We ran r²SCAN+rVV10 on Ba1 K1 Nb1 S4 (Pnma) and found that its crystal density is 3.30 g/cm3, its energy relative to competing phases is -30 meV atom⁻¹ and its cohesive energy E_c is 4.86 eV/atom.
When Ca1 F6 Ge1 (R-3) is calculated with DFT-r2SCAN, the bulk modulus B_0 is 12 GPa.
We ran DFT-r2SCAN on the (0001) surface of Ni4Ta2O9 (P-3c1) and found that its specific surface energy is 1.18 J m-2.
When BeTe (F-43m) is calculated with the study of doping limits (r²SCAN, against HSE06's band edges), the n-type doping limit (E_CBM − E_F) is 0.63 eV and the p-type doping limit above the VBM is -0.96 eV.
We ran DFT-r2SCAN on eta-Ti3N2 (spin-unpolarized) and found that its computed bandgap is 0.00 eV.
We ran DFT-r2SCAN on Cu2CdGeSe2S2 (Pmn21) and found that its cell volume per atom is 21.4 A^3/atom.
We ran r²SCAN+rVV10 on Rh2 Te13 Zr4 (C2/m) and found that its cell volume per atom is 29.6 A^3/atom.
When a Zr_Mo center in 3R-molybdenum diselenide (R3m) is calculated with the study of a defect (r²SCAN+rVV10, against HSE06's band edges), the ΔH_f of the defect at E_F = E_VBM + E_g/2 in its most favorable growth limit is 1.07 eV and the defect formation energy at mid-gap on the lowest-energy site under the most favorable growth conditions is 1.07 eV.